DFT results

Q: What does LDA give for B2CTe (I-42d)?
A: The energy of formation is 0.5 eV/atom.

Task: estimate the HSE06+D3(BJ) result for HfSnS4 (P-3m1) (2 + 2 superlattice).
Answer: computed band gap 2.0 eV

Q: What does r2SCAN give for Hf2GaGe3 (R-3m)?
A: The density is 10.02 g/cm³, the mean distance to the nearest neighbour is 2.684 Å, the lattice constant a is 5.517 Å, the lattice constant c is 12.16 Å and the mean distance from the Ge site to its 6 nearest neighbours is 2.698 Å.

Task: estimate the TASK result for ilmenite-type ZnSiO₃ (R3̄).
Answer: computed band gap 5.9 eV

Q: What does LDA give for lutetium tungsten fluoride (LuWF₆) (Fm3̄m)?
A: The energy of formation is -3.0 eV/atom.

Task: estimate the PBEsol result for K2PdO3 (C2/m).
Answer: lowest optical phonon at the zone centre (negative if imaginary) 48.89 cm⁻¹

Q: What does PET-OMAD-S (machine-learned potential) give for chalcopyrite-type CuPN₂?
A: The bulk modulus is 218 GPa.

Q: What does HSE06 give for magnesium cadmium zinc oxide (MgCdZnO₃) (P3̄m1)?
A: The computed smallest direct gap is 2.685 eV.

Task: estimate the HSE06 result for Rb₆Fr₂TeSe₃ (Fmm2).
Answer: mean electron mass 0.31 m_e

Q: What does PBEsol give for the Pr-Ir-Pt compound PrIrPt (Imma)?
A: The longest distance from Ir to its first shell of neighbours is 2.692 Å.

Q: What does vdW-DF-cx give for molybdenum hafnium sulfide (MoHf₂S₆) (R3̄) (remark: doubtful)?
A: The volume is 20 Å³/atom.

Q: What does MACE-MPA-0 (machine-learned potential) give for the Mn-Fe-Al compound MnFeAl₂ (P4/mmm)?
A: The energy of formation is -0.3 eV/atom.